Q: What does PET-MAD-S 1.6 (machine-learned potential) give for VMo2NbC4 [Cmmm]?
A: The Voigt–Reuss–Hill shear modulus is 128.3 GPa, the E_VRH is 331.3 GPa, the polycrystalline Poisson's ratio ν (Hill average) is 0.291, the vL (polycrystal) is 7.487 km s⁻¹, the polycrystalline transverse sound velocity is 4.063 km s⁻¹ and the Debye temperature (elastic) is 621.3 K.

Q: What does r2SCAN meta-GGA give for Ga3BP3Sb [Amm2]?
A: The directionally averaged hole effective mass (harmonic mean) is 0.214 m0.